Simulation summary

TlSe in I4/mcm
functional: DFT (LDA)
theoretical E_LUMO − E_HOMO: 0.000 eV

hexagonal graphite (carbon), neutral monovacancy (site 2 of 2), under +3% of biaxial strain in the (0001) plane, 48-atom cell
functional: SCC-DFTB+LJ (tight binding)
remark: doubtful: the moment doesn't fit the electron count, so bands are partly filled on this k-mesh
theoretical E_LUMO − E_HOMO: 0.000 eV

SnGeSi in P3m1, neutral Ge vacancy (next to 3 Ge and 1 Si), 36-atom cell
functional: PBE+D3(BJ)
theoretical E_LUMO − E_HOMO: 0.000 eV

In5P2As3 in Cm, neutral In vacancy (site 5 of 5), 30-atom cell
functional: DFT (LDA)
theoretical E_LUMO − E_HOMO: 0.000 eV

SnGe9Si2 in P3m1
functional: LAK
theoretical E_LUMO − E_HOMO: 0.000 eV

Ge2Si5C in I-4, Mg-on-Si substitution (next to 4 Si), 1 in 20
functional: PBE0
theoretical E_LUMO − E_HOMO: 0.000 eV

W2MoSi6 in C222, neutral W antisite on the Si site (next to 3 Mo, 5 Si and 2 W), 36-atom cell
functional: DFT-r2SCAN
theoretical E_LUMO − E_HOMO: 0.000 eV

BiSb3SeTe5 in Cm, neutral Te vacancy (site 4 of 5), 30-atom cell
functional: PBE+D3(BJ)
theoretical E_LUMO − E_HOMO: 0.153 eV

HgZn3Te4 in Amm2, Sb substituting for Te (next to 2 Hg and 2 Zn), 25% Sb
functional: SCAN
theoretical E_LUMO − E_HOMO: 0.000 eV

In2GaAlSb4 in P3m1, under -2.4% of biaxial strain in the (0001) plane (on the ordered crystal's own axes)
functional: DFT-PBEsol
theoretical E_LUMO − E_HOMO: 0.000 eV

Sn4S5Se3 in R3m, Ga-on-Sn substitution (next to 4 S and 2 Se), 12.5% Ga
functional: HSE06+D3(BJ)
theoretical E_LUMO − E_HOMO: 0.000 eV

rutile manganese difluoride in P42/mnm, Fe-on-Mn substitution, 1 in 8
functional: DFT-HSE06
theoretical E_LUMO − E_HOMO: 3.589 eV
net μ_spin per cell: 1 μB
maximum site-projected spin moment: 4.642 μB

Hg3S2Te in P3m1, Mn substituting for Hg (next to 3 S and 1 Te), 1 in 12
functional: rVV10
remark: doubtful: the moment doesn't fit the electron count, so bands are partly filled on this k-mesh
theoretical E_LUMO − E_HOMO: 0.000 eV

Hf4SeS3Te4, neutral Te vacancy (site 2 of 2) in a sheet, 36-atom cell
functional: DFT-PBEsol
theoretical E_LUMO − E_HOMO: 0.000 eV

BiSbTe3 in C2/m
functional: rev-vdW-DF2
theoretical E_LUMO − E_HOMO: 0.064 eV

SiGe3N4O2 in P1, C-on-N substitution (site 2 of 4), 1 in 12
functional: HSE06@PBE
theoretical E_LUMO − E_HOMO: 2.708 eV
net μ_spin per cell: 1 μB
maximum site-projected spin moment: 0.256 μB

GeSi2N4 in Imma, neutral N vacancy (next to 1 Ge and 3 Si), 28-atom cell
functional: DFT-PBE
theoretical E_LUMO − E_HOMO: 0.000 eV

Si2CO6 in C2, neutral H in an interstitial position, 36-atom cell
functional: HSE06@PBE
theoretical E_LUMO − E_HOMO: 3.658 eV
net μ_spin per cell: 1 μB
maximum site-projected spin moment: 0.275 μB

alpha-disodium disulfide in P-62m, Cl-on-S substitution (site 2 of 2), 16.7% Cl
functional: PBEsol0
theoretical E_LUMO − E_HOMO: 0.000 eV

Ga5AlAs6 in R3, neutral As antisite on the Ga site (site 1 of 3), 24-atom cell
functional: PBE+D3
theoretical E_LUMO − E_HOMO: 0.000 eV

Na2PtC2 in P-3m1, neutral C vacancy, 30-atom cell
functional: DFT-PBE
theoretical E_LUMO − E_HOMO: 0.106 eV

Ca2AsH in P4/mmm
functional: HSEsol
theoretical E_LUMO − E_HOMO: 0.117 eV

Cd3Hg2S4Se in Cm, neutral interstitial S, 30-atom cell
functional: DFT-HSE06
theoretical E_LUMO − E_HOMO: 0.894 eV

Ge3Si in P3m1
functional: GFN1-xTB (tight binding)
theoretical E_LUMO − E_HOMO: 0.183 eV